At the Boltzmann equation in r²SCAN level, LiNbO3-type ZnTiO3 (space group R3c) (temperature: 300) shows an avg. lattice thermal conductivity (LTC) at room temperature with the r2SCAN meta-GGA of 5.3 W/mK. At the r²SCAN level, triclinic TiS2C2N2Cl2 (space group P-1) shows an optical permittivity ε_opt of 5.32. At the r²SCAN+rVV10 with independent particles and HSE06's gap, at long wavelengths level, CsAg3Te2 (space group C2/m) shows an independent-particle birefringence Δn in the long-wavelength limit of 0.062 and a long-wavelength refractive index (IPA) of 2.81. According to r²SCAN+rVV10, Zn2SnSe4 (space group I-4) has a net magnetization of 0.0 μB/atom.